Within PET-OMat-S (machine-learned potential), a neutral Rh vacancy in Ca2RhIn3 (space group P63/mmc) (36-atom cell, from the pure elements) is found to have a formation enthalpy of 1.58 eV.

Within PBEsol, a neutral Sc vacancy in Sc2CS (space group R-3m) (28-atom cell, from the pure elements) is found to have a formation enthalpy of 7.48 eV.